Task: estimate the r²SCAN molecular dynamics result for one impact of a neutral 15 eV He atom on clean (100) surface of tungsten (incident along the normal, on a line that passes 1.63 Å from W at the top and 1.06 Å from W 1.5 Å below the top, slab at 0 K) (remark: not checked against measurements; one trajectory, not a mean).
Answer: kinetic energy of the reflected helium atom 5.90 eV, fraction of incident energy retained by the reflected He 39.3 %, polar emission angle of reflected helium, measured from the target normal 13 deg and He scattering angle on reflection (0 = undeflected) 167 deg